First-principles data

[PBEsol] NbW4 (I4/mmm), (110) surface plane, t_film = 9.0 Å: electronic density of states near the Fermi level (within about 0.2 eV) = 0.700 states/eV per atom
[PBE] ScHfSi (P63/mmc), (10-10) surface, 8.1 Å film: electronic density of states near the Fermi level (within about 0.2 eV) = 1.032 states/eV per atom
[vdW-DF-C09] CrB-type NbB (Cmcm): electronic density of states near the Fermi level (within about 0.2 eV) = 0.235 states/eV per atom, mean Fermi speed = 5.997 10⁵ m/s
[WC] NbS2 (P63/mmc), sheet, 1 layer: electronic density of states near the Fermi level (within about 0.2 eV) = 0.852 states/eV per atom
[PBE+D3(BJ)] hcp Mg, (0001) surface plane, t_film = 5.2 Å (remark: doubtful): electronic density of states near the Fermi level (within about 0.2 eV) = 0.575 states/eV per atom
[PBE] HfNi2Si2 (I4/mmm), (100) surface, 7.4 Å film: electronic density of states near the Fermi level (within about 0.2 eV) = 0.859 states/eV per atom
[PBEsol] GeSb2Te4 (R-3m) (remark: doubtful): electronic density of states near the Fermi level (within about 0.2 eV) = 0.324 states/eV per atom
[PBE] NbMoN2 (P-6m2): electronic density of states near the Fermi level (within about 0.2 eV) = 0.446 states/eV per atom
[r2SCAN] CoNiAl2 (P21), (100) surface plane, t_film = 13.7 Å: electronic density of states near the Fermi level (within about 0.2 eV) = 0.616 states/eV per atom
[r2SCAN] Ca2In (Pnma), (010) surface plane, t_film = 5.3 Å (remark: doubtful): electronic density of states near the Fermi level (within about 0.2 eV) = 0.578 states/eV per atom
[revPBE] Fe3CoPtNi (P3m1), (11-20) surface, 7.9 Å film: electronic density of states near the Fermi level (within about 0.2 eV) = 0.885 states/eV per atom, spin polarisation near the Fermi level = -57.47 %, largest single-site spin moment (m_max) = 2.873 μ_B
[PBEsol] Si2C (Imm2): electronic density of states near the Fermi level (within about 0.2 eV) = 0.138 states/eV per atom
[LDA] ZrTiGe2Si2 (C2), (100) surface plane, t_film = 6.6 Å: electronic density of states near the Fermi level (within about 0.2 eV) = 0.598 states/eV per atom
[LDA] WGeSi (Cmcm): electronic density of states near the Fermi level (within about 0.2 eV) = 0.180 states/eV per atom
[PBE] beta1-Ni3Si, (111) surface plane, t_film = 4.0 Å: electronic density of states near the Fermi level (within about 0.2 eV) = 1.170 states/eV per atom
[PBEsol] Mn2CoNi (P4/mmm), (110) surface plane, t_film = 6.1 Å (remark: doubtful): electronic density of states near the Fermi level (within about 0.2 eV) = 1.161 states/eV per atom